compound, space group, system, method, ionization potential (IP) [eV]
Zr₃Se₄Te₂, #12, "two-dimensional crystal, 2 monolayers", r2SCAN+D3(BJ), 5.22